First-principles data

Se (C2/m) by r2SCAN (remark: doubtful: the k-mesh, or the interpolation on it, may be too coarse) -> average DOS within approximately ±0.2 eV of the Fermi level 0.115 states/eV per atom, average band velocity magnitude at EF 5.897 10⁵ m/s
MgCd2Zn3O6 (P3m1) by MACE-MPA-0 (machine-learned potential) -> volume 13.8 A^3/atom
ordered Pd2Si0.5Ge0.5 (P-6m2) by PBEsol -> average DOS within approximately ±0.2 eV of the Fermi level 0.481 states/eV per atom
Hf2ZrTiSe8 (P-42m) by MACE-MPA-0 (machine-learned potential) -> volume 23.5 A^3/atom